non-crystalline In-Ga oxide of metal composition In:Ga = 1:5, O atom (bonded to 1 In and 2 Ga at 1.83 to 2.13 Å), melt-quench model no. 7, without defects by LAK on r2SCAN geometries (remark: such values missed their lab check; a learned potential made the glass; the sign means little, as η is near 1) => ¹⁷O NMR quadrupolar coupling parameter C_Q -3.79 MHz
Ti adatom on V(110) by transition-state theory on RPBE with PBEsol's prefactor (remark: the same calculation in r2SCAN+rVV10 missed its lab check on barriers; the slab's magnetism may be an artefact; only a scale, as the barrier is under 3 kT) => single-path hopping rate in the most favourable direction at 25 °C 1.9e+11 s⁻¹, single-path hopping rate in the most favourable direction at 100 °C 3.4e+11 s⁻¹, single-path hopping rate in the most favourable direction at 250 °C 6.7e+11 s⁻¹, single-path hopping rate in the most favourable direction at 400 °C 9.9e+11 s⁻¹